formula, symmetry, system, theory, remark, result
montroydite (mercuric oxide), Pnma, -1.5% uniaxial strain along [100], rev-vdW-DF2, doubtful, hole effective mass (harmonic mean over directions) 1.281 m₀
Cd3GeS3Te, Amm2, -3% biaxial strain in the (001) plane, DFT-PBEsol, -, hole effective mass (harmonic mean over directions) 0.509 m₀; energy difference ΔE with respect to the unstrained lattice 7.557 meV per atom; average in-plane stress (σxx + σyy)/2 (tensile > 0) -1.589 GPa
BaSiSe3, C2/m, -, DFT-r2SCAN, doubtful, hole effective mass (harmonic mean over directions) 1.115 m₀
AlGaIn2N4, Imm2, -, PBEsol+D3, -, hole effective mass (harmonic mean over directions) 0.691 m₀
Pb4S5Sn, R-3m, -, DFT-r2SCAN, doubtful, hole effective mass (harmonic mean over directions) 0.125 m₀
BaBiLi, P6_3/mmc, -, DFT-PBEsol, -, hole effective mass (harmonic mean over directions) 0.106 m₀
CsLaCdSe3, Cmcm, -, DFT-r2SCAN, -, hole effective mass (harmonic mean over directions) 0.729 m₀
CsScS2, P63/mmc, at 1.5 GPa, r²SCAN+SOC, -, hole effective mass (harmonic mean over directions) 0.668 m₀
gallium(II) sulfide, R-3m, -1.2% uniaxial strain along [11-20], TASK, -, hole effective mass (harmonic mean over directions) 0.608 m₀
Cs2NaSbClF5, I4mm, -, DFT-PBEsol, doubtful, hole effective mass (harmonic mean over directions) 3.847 m₀
BCl5GeH3PSn, P2_1/m, at 1 GPa, r²SCAN+D3(BJ), doubtful, hole effective mass (harmonic mean over directions) 2.341 m₀
hafnium tetrachloride, P2/c, -2% biaxial strain in the (001) plane, DFT (LDA), doubtful, hole effective mass (harmonic mean over directions) 1.641 m₀